According to r2SCAN, Y2Ni4ZnAs3 (space group P-4m2) has an average DOS within approximately ±0.4 eV of the Fermi level of 0.529 states/eV per atom.

According to rMS-RPBEl, the point defect Pd_Nb in A15 Nb3Pt (substitution level 1/24) has an average DOS within approximately ±0.4 eV of the Fermi level of 0.965 states/eV per atom.

According to PBEsol, Mg8YAg4 (space group C2/m) has an average DOS within approximately ±0.4 eV of the Fermi level of 0.494 states/eV per atom.

According to r2SCAN+SOC, the neutral point defect V_Mo (site 5 of 8) in Mo8P5 (space group Pm) (supercell of 26 atoms) has an average DOS within approximately ±0.4 eV of the Fermi level of 0.561 states/eV per atom.

According to r2SCAN, the point defect Pd_Cu in orthorhombic copper germanium selenide (space group Imm2) (substitution level 1/10) has an average DOS within approximately ±0.4 eV of the Fermi level of 0.259 states/eV per atom.

At the HSE06 level, Si substituting for Ge (5-fold site) in Ca2Ir4ZnGe3 (space group C222) (1 in 9) shows an average DOS within approximately ±0.4 eV of the Fermi level of 0.285 states/eV per atom.

At the HSE06 level, the point defect Ag_Ni (next to 4 Ni and 8 Pt) in NiPt (space group C2/m) (substitution level 1/16) (remark: doubtful: the cells may be in different spin or electronic states, so their differences needn't come from the stated change) shows an average DOS within approximately ±0.4 eV of the Fermi level of 0.353 states/eV per atom, a spin polarization near the Fermi level of -25.48 %, a total spin magnetic moment of the cell of 18.99 μ_B and a maximum atom-resolved spin moment of 1.334 μ_B.

According to rMS-RPBEl, the point defect Pb_Sn (4-fold site) in Ca2Rh4GaSn3 (space group C222) (substitution level 1/9) has an average DOS within approximately ±0.4 eV of the Fermi level of 0.478 states/eV per atom.

According to PBEsol, Ga substituting for Sn in Ag4Sn2Se5 (space group C2/m) (1 in 6) has an average DOS within approximately ±0.4 eV of the Fermi level of 0.435 states/eV per atom.

At the HSE06 level, the neutral point defect V_C (site 2 of 2) in Si7C3 (space group I-4m2) (supercell of 50 atoms) shows an average DOS within approximately ±0.4 eV of the Fermi level of 0.080 states/eV per atom.

At the TASK level, Ni2AuCuN (space group P4/mmm) shows an average DOS within approximately ±0.4 eV of the Fermi level of 0.528 states/eV per atom.

According to PBEsol, the neutral point defect V_Si (site 4 of 5) in MoSi5C6 (space group P3m1) (supercell of 48 atoms) has an average DOS within approximately ±0.4 eV of the Fermi level of 0.221 states/eV per atom.

At the WC level, Co19PdB8P4 (space group C2/m) shows an average DOS within approximately ±0.4 eV of the Fermi level of 1.010 states/eV per atom, a spin polarization near the Fermi level of -21.11 % and a maximum atom-resolved spin moment of 0.597 μ_B.

At the r2SCAN+SOC level, a neutral N interstitial in SrIr4Zn8 (space group C2/m) (26-atom cell) shows an average DOS within approximately ±0.4 eV of the Fermi level of 0.395 states/eV per atom.

According to optB88-vdW, the neutral point defect v_Ir in VWIr2 (space group P4/mmm) (supercell of 32 atoms) has an average DOS within approximately ±0.4 eV of the Fermi level of 0.815 states/eV per atom.

At the HSE06 level, La2Pd4AuSb3 (space group C222) shows an average DOS within approximately ±0.4 eV of the Fermi level of 0.319 states/eV per atom.